First-principles data

formula & theory & remark & result \\
\hline
amorphous La36Ge9Te55 oxide & r2SCAN+rVV10 & a learned potential made the glass & density 5.53 g/cm³ \\
amorphous As24Ge13Te63 & r2SCAN with HSE06's shift & a learned potential made the glass & refractive index at 1550 nm 4.245 \\
amorphous magnesium silicon aluminum lanthanum oxide (Si/(Mg+Si+Al+La) = 0.34, Al/(Mg+Si+Al+La) = 0.14, La/(Mg+Si+Al+La) = 0.14) & DFT-HSE06 & a learned potential made the glass & calculated gap with tail states 5.453 eV \\
amorphous silicon barium oxide (Si$_{0.9}$Ba$_{0.1}$O$_{1.9}$) & r2SCAN+rVV10 & a learned potential made the glass; this method failed its lab check; its conductivities tend to be low & Allen-Feldman thermal conductivity (600 K) 1.03 W/(m K) \\
amorphous W-La (24 at.% La, balance W) & DFT-r2SCAN & a learned potential made the glass; the alloy has partly unmixed; this method failed its lab check & total thermal conductivity (100 K) 1.90 W/(m K); total thermal conductivity (150 K) 2.73 W/(m K); total thermal conductivity (200 K) 3.56 W/(m K); total thermal conductivity (250 K) 4.39 W/(m K); total thermal conductivity (400 K) 6.90 W/(m K); total thermal conductivity (500 K) 8.59 W/(m K) \\
amorphous HZO (Zr:Hf = 58:42) & r2SCAN+rVV10 & a learned potential made the glass & electronic dielectric constant 4.66; static dielectric constant 24.8 \\
amorphous La62Hf38 oxynitride with 35% N & r2SCAN+rVV10 & a learned potential made the glass; this method failed its lab check; its conductivities tend to be low & Allen-Feldman thermal conductivity (100 K) 0.402 W/(m K); Allen-Feldman thermal conductivity (150 K) 0.524 W/(m K); Allen-Feldman thermal conductivity (200 K) 0.608 W/(m K); Allen-Feldman thermal conductivity (250 K) 0.666 W/(m K); Allen-Feldman thermal conductivity (400 K) 0.752 W/(m K); Allen-Feldman thermal conductivity (500 K) 0.777 W/(m K) \\
amorphous Se-Ge-P-In (20 at.% Ge, 12 at.% P and 8 at.% In, balance Se) & DFT-r2SCAN & a learned potential made the glass & static dielectric constant 10.633 \\